compound  space group  system  method  magnesium-25 quadrupole coupling constant eQV_zz/h [MHz]  integrated spin magnetization in the atom's Voronoi volume [electrons]
MgO  Fm-3m  Pb on Mg's site, charge +1, spin 1/2, about Oh symmetry, nucleus: Mg with 6 O at 2.03 to 2.11 Å, 4.27 Å from the atom with the most spin, mean of 6 alike  DD-PBE0 on HSE06 geometries  -3.67  0.007